Simulation summary

Crystal	Symmetry	Case	Method	Result
tetragonal gold antimonide Au8Sb	I4/mmm, no. 139	121Sb Mössbauer spectrum	r2SCAN	Sb Mössbauer isomer shift with respect to InSb -3.52 mm/s; Sb Mössbauer quadrupole coupling constant e²qQ 0.91 mm/s
monoclinic KTi2SbO6	C2/c, no. 15	121Sb Mössbauer spectrum	r2SCAN	Sb Mössbauer isomer shift with respect to InSb -3.72 mm/s; Sb Mössbauer quadrupole coupling constant e²qQ 14.92 mm/s; Vzz(Sb) -34.0 ×10²¹ V/m²; (Vxx − Vyy)/Vzz at the Sb site 0.11
MgZrSb	I4/mmm	121Sb Mössbauer spectrum	r2SCAN	Sb Mössbauer isomer shift with respect to InSb 1.53 mm/s; Sb Mössbauer quadrupole coupling constant e²qQ 3.97 mm/s; Vzz(Sb) -9.05 ×10²¹ V/m²; (Vxx − Vyy)/Vzz at the Sb site 0.00
orthorhombic La4SnSbN	Cmcm, no. 63	121Sb Mössbauer spectrum	r2SCAN+rVV10	Sb Mössbauer isomer shift with respect to InSb 1.47 mm/s; Sb Mössbauer quadrupole coupling constant e²qQ -2.17 mm/s; Vzz(Sb) 4.95 ×10²¹ V/m²; (Vxx − Vyy)/Vzz at the Sb site 0.59
monoclinic Sc4SbTeSe2	P2/m, no. 10	121Sb Mössbauer spectrum	r2SCAN	Sb Mössbauer isomer shift with respect to InSb 1.56 mm/s; Sb Mössbauer quadrupole coupling constant e²qQ 0.26 mm/s; Vzz(Sb) -0.60 ×10²¹ V/m²; (Vxx − Vyy)/Vzz at the Sb site 0.23
Ge3SbTe6	P21/m	121Sb Mössbauer spectrum	r2SCAN+rVV10	Sb Mössbauer isomer shift with respect to InSb -4.53 mm/s; Sb Mössbauer quadrupole coupling constant e²qQ 3.64 mm/s; Vzz(Sb) -8.29 ×10²¹ V/m²; (Vxx − Vyy)/Vzz at the Sb site 0.61
tetragonal nickel tin antimonide Ni5SnSb	P4/mmm, no. 123	121Sb Mössbauer spectrum	r2SCAN	Sb Mössbauer isomer shift with respect to InSb 2.33 mm/s; Sb Mössbauer quadrupole coupling constant e²qQ 1.68 mm/s; Vzz(Sb) -3.83 ×10²¹ V/m²; (Vxx − Vyy)/Vzz at the Sb site 0.00
rhombohedral CaSb2Te4	R-3m, no. 166	121Sb Mössbauer spectrum	r2SCAN+rVV10	Sb Mössbauer isomer shift with respect to InSb -6.72 mm/s; Sb Mössbauer quadrupole coupling constant e²qQ -0.31 mm/s; Vzz(Sb) 0.71 ×10²¹ V/m²; (Vxx − Vyy)/Vzz at the Sb site 0.00